First-principles data

compound; symmetry; system; theory; remark; E_f [eV]
Be3ZnO4; Amm2, #38; point defect Be_{Zn}[0], supercell size: 32 atoms, reference: pure elements; DFT-PBE; -; -3.01
PtSeS; P3m1, #156; point defect S_{Se}[0] (site 2 of 3), supercell size: 36 atoms, reference: pure elements; MACE-MPA-0 (machine-learned potential); doubtful: it includes the strain energy of another functional's geometry; -0.13
In5GaAs6; Amm2; neutral In vacancy (next to 6 As, 1 Ga and 1 In), 24-atom cell, from the pure elements; DFT-PBEsol; -; 0.93
TiMoC2; R-3m, #166; point defect Ti_{Mo}[0], supercell size: 28 atoms, reference: pure elements; DFT-r2SCAN; -; -2.10
Na6Cl5I; Cmmm; neutral Na vacancy (site 1 of 4), 24-atom cell, from the pure elements; DFT-PBEsol; -; 3.99
FeSi-type CoSi; -; point defect B_{i}[0], silicon-rich, 32 atoms/cell; DFT-PBEsol; -; 3.17
ZrSiTe; P4/nmm, #129; point defect v_{Zr}[0], supercell size: 24 atoms, reference: pure elements; DFT-r2SCAN; doubtful: it includes the strain energy of another functional's geometry; 4.42
Cd3HgS4; P3m1, #156; point defect Hg_{Cd}[0] (site 3 of 3), supercell size: 32 atoms, reference: pure elements; DFT-PBEsol; -; 0.91
GaS; -; point defect v_{Ga}[0] in a sheet, sulfur-rich, 36 atoms/cell; PET-OMat-S (machine-learned potential); -; 1.04
HfTiV2O8; Cmm2, #35; point defect Va_{V}[0] (site 2 of 2), supercell size: 24 atoms, reference: pure elements; DFT-PBEsol; -; 6.56
InSb3Se6; Cm, #8; point defect v_{Se}[0] (site 5 of 6), supercell size: 30 atoms, reference: pure elements; PET-MAD-S 1.6+D3(BJ) (machine-learned potential); -; 1.82
In2Bi; P63/mmc, #194; point defect Bi_{In}[0] (14-fold site), indium-rich, 36 atoms/cell; RPBE; doubtful: it includes the strain energy of another functional's geometry; 0.02
monoclinic WO3; P21/c, #14; point defect v_{O}[0] (site 6 of 6), tungsten-rich, 32 atoms/cell; DFT-r2SCAN; -; 1.94
Ge2Si5C; I-4, #82; point defect Ge_{C}[0], supercell size: 32 atoms, reference: pure elements; WC; doubtful: it includes the strain energy of another functional's geometry; 0.87
SiC; Imm2, #44; point defect C_{Si}[0] (site 1 of 3), silicon-rich, 30 atoms/cell; MACE-MPA-0 (machine-learned potential); -; 1.44
Sc2InN3; I4/mmm; neutral Sc vacancy, 30-atom cell, from the pure elements; DFT (LDA); doubtful: it includes the strain energy of another functional's geometry; 9.59